Sr2AuBiO6 in C2/m by r2SCAN meta-GGA -> min. Bi–1NN distance 2.041 angstrom, longest Bi bond length in the first coordination shell 2.158 angstrom
Na2YBiTe3Se in Pm by r2SCAN meta-GGA -> min. Bi–1NN distance 3.030 angstrom, longest Bi bond length in the first coordination shell 3.139 angstrom